When O3Sn2Zn (C2/m) is calculated with DFT (PBEsol) (remark: without LO-TO splitting), the maximum zone-center phonon frequency (no LO-TO splitting) is 595 1/cm.